Sc2Ni4Zn3 (Cmce); r2SCAN; colour CIELAB (L*): 81; colour CIELAB (a*): 2; colour CIELAB (b*): 3; colour CIELAB (C*): 4
Sr2RhAg (P4/mmm); r2SCAN; colour CIELAB (L*): 83; colour CIELAB (a*): -2; colour CIELAB (b*): 3; colour CIELAB (C*): 4
BaSr2Mg2Ga2 (R-3m); r2SCAN; colour CIELAB (L*): 77; colour CIELAB (a*): 2; colour CIELAB (b*): 2; colour CIELAB (C*): 3
Sr2Au4In5 (Immm); r2SCAN; colour CIELAB (L*): 87; colour CIELAB (a*): 0.00; colour CIELAB (b*): 1; colour CIELAB (C*): 1